When orthorhombic FeZn5 (space group Cmmm, no. 65) is calculated with PET-OMat-S (machine-learned potential), the mean atomic volume is 13.9 Å^3/atom.